Calculated properties

NaNd2IrO6 (P21/c, No. 14), (010) surface plane, O termination above O and Nd | r2SCAN (remark: 4f levels left out) | azimuthally averaged tensile surface stress: 1.3 N/m
Ti4C3N (R-3m), (01-18) surface, ending in Ti4C3N over Ti4C3N | r2SCAN | azimuthally averaged tensile surface stress: 3.5 N/m